Simulation summary

| crystal | system | method | remark | apparent barrier (transition state vs. separated reactants) [eV] | ΔE‡ (from the adsorbed state) [eV] | transition-state destabilization by the inhibitor (positive if raised), inhibited minus uninhibited surface at their respective best sites [eV] |
|---|---|---|---|---|---|---|
| a-SiO2 (4.1 OH/nm²) | reaction O-H* + HfCp2Me2 → O-Hf(C5H5)2Me* + CH4 (HfCp2Me2 = bis(cyclopentadienyl)dimethylhafnium) at a full inhibitor layer of butylphosphonic acid (bound by BuPO3H2 + OH* → PC4H10O3* + H2O; 3.4 per nm²), less one molecule per cell,, in-plane cell area 1.45 nm² | r²SCAN+rVV10 | not checked against measurements; a higher saddle may lie on the way; one patch of a glass that a learned potential made; the slab has a lower form | 0.07 | 0.87 | 0.81 |
| Ru (0001), bare | reaction Hf(NMe2)4 → C8H23HfN4* + H* (by C-H scission; Hf(NMe2)4 = tetrakis(dimethylamido)hafnium) at a full inhibitor layer of C6H6 (bound by C6H6 → C6H6*; 2.5 per nm²), less one molecule per cell,, in-plane cell area 1.57 nm² | rev-vdW-DF2//r²SCAN+rVV10 | not checked against measurements; an unconfirmed saddle; the inhibitors move aside, over an unknown barrier | -0.11 | 0.56 | 2.73 |